compound & symmetry & case & method & remark & result \\
\hline
orthorhombic Hf0.5Zr0.5O2(100) on amorphous SiO2 & - & Zr atom (bonded to 7 O at 1.99 to 2.62 Å; 3.3 Å from the defect's centre; 1.5 Å into the orthorhombic Hf0.5Zr0.5O2 from the interface) at an O vacancy with added N (charge +5; 1.0 Å into the amorphous SiO2 from the interface) in a stack & r2SCAN ΔSCF on HSE06 geometries & atoms' shifts narrowly missed their lab check; one small model of the interface; the alloy is an ordered stand-in; includes a wider rearrangement of the stack; atoms move off their sites; the passivant doesn't stay bonded at the defect; a final state kept from drawing electrons into an empty level & core-level Zr 3d binding-energy shift (relative to the same atom without the defect) 1.11 eV \\
monoclinic ZrO$_2$ & P2$_1$/c & Cl at the O position complexed with Si at the Zr position, charge -1, on the O site with 3 Zr at 2.05 to 2.16 Å, atom: Zr with 6 O at 2.09 to 2.33 Å and 1 Cl at 2.76 Å, 2.8 Å from the defect & r2SCAN ΔSCF & such values missed their lab check, which had only other elements & core-level Zr 3d binding-energy shift (relative to the perfect crystal) -0.47 eV; initial-state part of the Zr 3d shift (relative to the perfect crystal) -0.06 eV; final-state (screening) part of the Zr 3d shift (relative to the perfect crystal) -0.41 eV \\